DFT results

r²SCAN+rVV10 predicts that orthorhombic Ba2CuSb3 in Fmmm has a plasma frequency of 2.43 eV, an rms electron group velocity at EF of 4.98 ×10⁵ m/s, a ρ0λ product of 44.0 ×10⁻¹⁶ Ω m², a smallest principal plasma frequency of 1.18 eV, a max. plasma freq. of 2.96 eV and a resistivity–mean free path product along the best axis of 32.3 ×10⁻¹⁶ Ω m².
r²SCAN+rVV10 gives monoclinic Y4BiSb2Se in P2/m (remark: metallic, and in good metals electrons carry most of the heat) a B/G ratio of 1.60, a longitudinal speed of sound of 4.39 km/s, a transverse speed of sound of 2.56 km/s, an average elastic wave velocity vm of 2.84 km/s, a θD of 277 K and an amorphous limit of the lattice thermal conductivity of 0.57 W m⁻¹ K⁻¹.
r²SCAN+U gives triclinic NiPt12O16 in P-1 a Ni 3d partial density of states at the Fermi level per eV per Ni atom of 0.007, a Pt 5d partial density of states at the Fermi level per eV per Pt atom of 0.44 and an O 2p partial density of states at the Fermi level per eV per O atom of 0.23.
r²SCAN+rVV10 shifted to the HSE06 gap gives rhombohedral Rb4SrCl6 in R-3c a refractive index n (λ → ∞) of 1.58, a high-frequency dielectric constant ε∞ of 2.51, an optical constant n at 589 nm of 1.60, an optical birefringence (λ → ∞) of 0.007, a Δn at 589 nm of 0.007 and an Abbe number of 50.
DFT (r2SCAN) gives orthorhombic SrLaRh2In4 in Amm2 an unsigned quadrupole coupling constant (QCC) of La of 32.4 MHz and a highest nuclear quadrupole resonance frequency of lanthanum of 6.84 MHz.
DFT (r2SCAN) predicts that trigonal SrBeAsH in P3m1 has an As 4s electron count per atom (filled states) of 1.4, an occupied As 4s band centre relative to the VBM of -10.25 eV, an As 4p electron count per atom (filled states) of 4.2, an occupied As 4p band centre relative to the VBM of -1.90 eV, a H 1s electron count per atom (filled states) of 1.3 and an occupied H 1s band centre relative to the VBM of -4.46 eV.
r²SCAN+rVV10 gives orthorhombic La3YP4 in Cmmm an interband ε2 at 3 eV of 8.2 and an interband ε2 at 5 eV of 8.3.
DFT (r2SCAN) predicts that orthorhombic Sr3Ca4Au4 in Immm has a shear modulus G of 12.3 GPa, a Young's modulus of 33.2 GPa, a Poisson ratio of 0.34, a ρ_calc of 5.93 g/cm³, a bulk modulus of 35.5 GPa and an elastic anisotropy (universal index) of 0.52.